[PET-OMat-S (machine-learned potential)] ZrTa3Zn2 (Fmm2, no. 42): bulk modulus = 154 GPa